- MgCdSe2 (P3m1), As at the Se position (site 5 of 6), on 1 of 24 sublattice sites: r²SCAN+rVV10 (remark: doubtful: the moment doesn't fit the electron count, so bands are partly filled on this k-mesh) total spin magnetic moment of the cell 0.778 μ_B, maximum local spin moment 0.364 μ_B
- Mn2Sn3O8 (C2/m): PBEsol bulk modulus K 126 GPa
- Mg3SeTe2 (Cc): HSE06 cell parameter a 7.702 Å, b lattice parameter 13.35 Å, lattice constant c 7.689 Å, ρ_calc 3.624 g/cm^3, nearest-neighbor distance averaged over all atoms 2.658 Å, angle β between the conventional lattice vectors a and c 109.3 deg
- BaPdCuGa2(110) surface (P4/nmm), 8.7 Å slab: PBEsol near-Fermi-level density of states (DOS, window half-width ≈ 0.2 eV) 0.634 states/eV per atom
- ReTe2, neutral Te vacancy defect (site 1 of 4) in a sheet, 36-atom simulation cell: HISS (remark: doubtful) conduction band minimum below the vacuum level 3.87 eV
- Zn2V3O8 (C2/m): HSE06 calculated maximum gap around the Fermi energy 1.764 eV, calculated energy gap between occupied and unoccupied states 1.764 eV, maximum local spin moment 0.858 μ_B
- orthorhombic YFeO3 (Pnma), (001) surface, 7.7 Å film: r²SCAN maximum local spin moment 4.068 μ_B
- Cd3Hg2S2Te3(11-20) surface (R3m), 8.8 Å slab: HISS conduction band minimum below the vacuum level 3.97 eV
- Ni2AlP (P21/c): MACE-MPA-0 (machine-learned potential) (remark: without LO-TO splitting) highest Γ-point phonon frequency 386 cm^-1
- Ti2NbTaCo4Si4 (Pmm2): r²SCAN (remark: doubtful: it includes the strain energy of another functional's geometry) formation energy -0.33 eV atom⁻¹
- LiRuO3 (C2/m): HSE06 (remark: doubtful: it includes the strain energy of another functional's geometry) formation energy -1.15 eV atom⁻¹
- TaNbWSi6(100) surface (Fmm2), 9.2 Å slab: PBEsol workfunction 4.17 eV
- Rb4KH5 (R-3m), neutral K self-interstitial, 40-atom cell, chemical potentials of the pure elements: LDA (remark: doubtful: it includes the strain energy of another functional's geometry) E_f 1.60 eV
- AgTlS (Pnma), (010) surface, 6.5 Å film: LDA conduction band minimum below the vacuum level 4.32 eV
- Tl2InTiCl6 (R-3), Mn at the Ti position, on 1 of 4 sublattice sites: MS-PBEl (remark: doubtful: it includes the strain energy of another functional's geometry) substitutional energy 0.95 eV
- LaGaSe2 (Pm): PET-MAD-S 1.6+D3(BJ) (machine-learned potential) formation energy -1.60 eV atom⁻¹